DFT results

crystal, space group, theory, birefringence, refractive index, experiment
CaTiO3, R3c, "r²SCAN, of the electrons alone, at long wavelengths", 0.088, 2.285, "CaTiO3 (perovskite, Pnma): size of the birefringence 0.017 (at 589 nm); CaTiO3 (perovskite, optically isometric): refractive index 2.38 (at 589 nm, stabilised by a few per cent calcium aluminate in solid solution)"